formula & system & theory & remark & result \\
\hline
tetragonal (P42/nmc) HfO2 co-doped with Y on 3.12% and Gd on 3.12% of the cation sites, with compensating vacancies on 1.56% of the O sites & zero pressure, one Hf30YGdO63 SQS & r2SCAN meta-GGA & the same calculation in r2SCAN+rVV10 missed its lab check; the tetragonal cell is distorted, and is tetragonal only on average; functionals disagree widely & mean static relative permittivity at constant strain 42.4; lowest principal static κ at fixed strain 20.8; intermediate principal static dielectric constant at constant strain 40.9; largest principal static dielectric constant at fixed strain 65.4 \\
Sc-doped tetragonal (P42/nmc) ZrO2 with Sc on 6.25% of cation sites and compensating vacancies on 1.56% of O sites & coherent with the (111) plane of the polar phase at +3% biaxial strain, in its own most stable orientation, one SQS supercell (Zr30Sc2O63) & DFT-LDA & the same calculation in r2SCAN+rVV10 missed its lab check; the tetragonal cell is distorted, and is tetragonal only on average & mean static relative permittivity at constant strain 31.2; clamped out-of-plane static dielectric constant, with the fourfold axis tilted about 55° from the normal 23.8; lowest principal static κ at fixed strain 21.0; intermediate principal static dielectric constant at constant strain 28.1; largest principal static dielectric constant at fixed strain 44.7 \\
Mg-doped tetragonal (P42/nmc) Hf0.5Zr0.5O2 with Mg on 6.25% of cation sites and compensating vacancies on 3.12% of O sites & coherent with the (111) plane of the polar phase at +2% biaxial strain, in its own most stable orientation, one SQS supercell (Hf15Zr15Mg2O62) & r2SCAN+rVV10 & this method missed its lab check; the tetragonal cell is distorted, and is tetragonal only on average & mean static relative permittivity at constant strain 27.7; clamped out-of-plane static dielectric constant, with the fourfold axis tilted about 55° from the normal 23.5; lowest principal static κ at fixed strain 20.3; intermediate principal static dielectric constant at constant strain 29.4; largest principal static dielectric constant at fixed strain 33.5 \\
TiO2 (anatase, 8 f.u.) with Ti partially replaced by 1 Nd and 1 Ta & lowest-energy config. found, stress = 0, SG P1, ideal anatase axes, a ≤ b, single domain, const. strain, T = 0 K & DFT (PBEsol) & the same calculation in r2SCAN+rVV10 missed its lab check; the cell is polar, so this may be a frozen ferroelectric's response & avg. static dielectric constant κ 42.7; static relative permittivity along the a axis 52.1; static dielectric constant along b 50.1; εc(0) 25.9 \\
polar Pca2₁ phase of Hf0.5Zr0.5O2 with 3.12 cat.% Zn and compensating vacancies on 1.56% of O sites & zero pressure, one Zr16Hf15ZnO63 SQS & DFT (PBEsol) & - & mean static relative permittivity at constant strain 24.3; κ along the long axis a (static, fixed strain) 21.1; static dielectric constant along b at fixed strain 26.3; κ along the polar axis c (static, fixed strain) 25.7 \\
monoclinic (P21/c) Hf0.5Zr0.5O2 with Al on 6.25% of the cation sites, Ce on 3.12% of the cation sites and compensating vacancies on 1.56% of the O sites & stress-free, one quasi-random Zr15Hf14Al2CeO63 cell & r2SCAN meta-GGA & - & mean static relative permittivity at constant strain 19.6; lowest principal static κ at fixed strain 16.8; intermediate principal static dielectric constant at constant strain 20.7; largest principal static dielectric constant at fixed strain 21.2 \\
magnesium-doped ZrO2, monoclinic P21/c polymorph, 6.25% cation-site substitution, 3.12% of O sites vacant as compensation & coherent with the (001) plane of the polar phase at +2% biaxial strain, in its own most stable orientation, one SQS supercell (Zr30Mg2O62) & DFT (PBEsol) & not checked against measurements & mean static relative permittivity at constant strain 19.7; strain-clamped static permittivity along the film normal, with both the long axis and the twofold axis in the plane of the film 21.5; direction-averaged optical permittivity 5.12; lowest principal static κ at fixed strain 17.1; intermediate principal static dielectric constant at constant strain 20.3; largest principal static dielectric constant at fixed strain 21.5 \\
polar orthorhombic (Pca21) Hf0.5Zr0.5O2 with Ga on 6.25% of the cation sites and compensating vacancies on 1.56% of the O sites & (111) film at +1% biaxial strain, one quasi-random Hf15Zr15Ga2O63 cell & DFT-LDA & not checked against measurements & mean static relative permittivity at constant strain 24.7; low-frequency dielectric constant along the growth direction at constant strain 25.0; direction-averaged optical permittivity 5.26; κ along the long axis a (static, fixed strain) 20.7; static dielectric constant along b at fixed strain 25.9; κ along the polar axis c (static, fixed strain) 27.4 \\
sub-stoichiometric tetragonal Hf0.5Zr0.5O2 (P42/nmc) with 3.12% uncompensated vacancies on O sites & coherent with the (111) plane of the polar phase at 0% biaxial strain, in its own most stable orientation, one SQS supercell (Hf16Zr16O62) & r2SCAN+rVV10 & this method missed its lab check & mean static relative permittivity at constant strain 60.2; clamped out-of-plane static dielectric constant, with the fourfold axis tilted about 55° from the normal 66.8; lowest principal static κ at fixed strain 18.0; intermediate principal static dielectric constant at constant strain 69.1; largest principal static dielectric constant at fixed strain 93.5 \\
Hf0.5Zr0.5O2 in the monoclinic P21/c phase & coherent with the (011) plane of the polar phase at +2% biaxial strain, in its own most stable orientation, one SQS supercell (Hf16Zr16O64) & DFT (PBEsol) & not checked against measurements & mean static relative permittivity at constant strain 21.4; static permittivity normal to the film (at fixed strain, with its long axis at about 45° to the film's normal, its twofold axis in the film's plane and the normal within its obtuse angle) 22.8; direction-averaged optical permittivity 5.37; lowest principal static κ at fixed strain 18.7; intermediate principal static dielectric constant at constant strain 22.2; largest principal static dielectric constant at fixed strain 23.3 \\
tetragonal (P42/nmc) Hf0.5Zr0.5O2 with Sm on 18.8% of the cation sites and compensating vacancies on 4.69% of the O sites & stress-free, one quasi-random Hf13Zr13Sm6O61 cell & DFT (PBEsol) & the same calculation in r2SCAN+rVV10 missed its lab check; the tetragonal cell is distorted, and is tetragonal only on average; nearer to cubic than to tetragonal & mean static relative permittivity at constant strain 29.7; lowest principal static κ at fixed strain 27.6; intermediate principal static dielectric constant at constant strain 29.3; largest principal static dielectric constant at fixed strain 32.4 \\
antimony-doped Hf0.5Zr0.5O2, monoclinic P21/c polymorph, 18.8% cation-site substitution, 4.69% of O sites vacant as compensation & zero pressure, one Hf13Zr13Sb6O61 SQS & DFT-LDA & - & mean static relative permittivity at constant strain 21.3; lowest principal static κ at fixed strain 18.2; intermediate principal static dielectric constant at constant strain 21.4; largest principal static dielectric constant at fixed strain 24.2 \\